Calculated properties

| Formula | System | Functional | Remark | Arrhenius activation energy of the reaction from the adsorbed state (250 °C) [eV] | Log10 of the rate constant of the reaction from the adsorbed state in s⁻¹ (250 °C) | Log10 of the reverse rate constant in s⁻¹ (250 °C) | Log10 of the forward rate per site in s⁻¹, ignoring the reverse reaction (250 °C) |
|---|---|---|---|---|---|---|---|
| a-SiO2 with a surface OH coverage of 4.1 per nm² | reaction O-H* + Mo(cht)(CO)3 → O-Mo(CO)3(cht·H)* (Mo(cht)(CO)3 = tricarbonyl(cycloheptatriene)molybdenum), 1.45 nm² surface unit cell, gas-phase pressure of 10 Pa | transition-state theory on ωB97M-V//r²SCAN+rVV10 | r2SCAN+rVV10 missed its lab check on sticking probabilities; a lower path may exist; one patch of a glass that a learned potential made; the slab has a lower form | 1.07 | 3.5 | 1.3 | -1.5 |